Calculated properties

Compound & Space group & Method & Energy of formation [eV per atom] & experiment \\
\hline
BBiO$_{3}$ & No. 160 & r2SCAN & -1.94 & - \\
La$_{3}$N$_{6}$Ta$_{2}$ & No. 139 & r2SCAN & -1.64 & - \\
NbO(PO4) & P42/mbc & r2SCAN & -2.63 & - \\
BaCu$_{2}$O$_{4}$ & No. 88 & r2SCAN & -1.40 & - \\
BSZr$_{2}$ MAX phase & - & r2SCAN & -1.38 & - \\
BrCdI & No. 31 & HSE06+D3 & -0.80 & - \\
IrO$_{4}$Pt & No. 43 & PBEsol & -0.71 & - \\
MoO$_{3}$·H$_{2}$O & No. 40 & r2SCAN+rVV10 & -1.63 & MoO3(H2O) (phase not stated): formation enthalpy -1075 kJ/mol (298 K) \\